Computed values

## PtS2 (P-3m1), sheet, 4 layers
HSEsol results
ionization energy: 5.8 eV

## GaAlO₃, film, in (100) orientation,, ~12 Å thick, indexed on the ordered crystal's axes
HSE06@PBE results
ionization energy: 8.2 eV

## Mg₂CdZn₂S₅(112̄0) (R3m, no. 160), thickness t = 3.9 Å
PBEsol results
ionization energy: 6.2 eV

## BiP₂V₃C₆, isolated sheet
LDA results
remark: doubtful
ionization energy: 6.1 eV